- OH-terminated amorphous SiO2 (4.1 OH nm⁻²), band of the umbrella of CH3 bonded to C (mixed with the wag of CH2 bonded to C and N; 2 modes per cell) at the reacting site after the step O-H* + SiMe3(NEt2) → O-SiMe2(NEt2)* + CH4, lateral cell size 1.5 nm²: r2SCAN+rVV10 (remark: one small patch, and a learned potential made the glass; the product may have lower forms) share of the named motion in the band 58 %
- Ru(0001) with a (2×2) O adlayer at quarter-monolayer coverage in hcp hollows, band of the skeletal bend at W bonded to five F and O (mixed with the Ru-F stretch of F bonded to Ru and W; one mode per cell) at the reacting site after the step WF6 → WF5* + F*, lateral cell size 1.0 nm²: r2SCAN+rVV10 (remark: the product may have lower forms) share of the named motion in the band 49 %
- β-Si3N4(0001) with 6.0 NH2/nm² and 6.0 NH/nm², band of the bend of NH bonded to Hf and Si (mixed with the symmetric N-C stretch of CH3 bonded to N; one mode per cell) at the reacting site after the step N-H* + Hf(NMe2)4 → N-Hf(NMe2)3* + HNMe2, lateral cell size 1.5 nm²: r2SCAN+rVV10 (remark: the product may have lower forms) share of the named motion in the band 48 %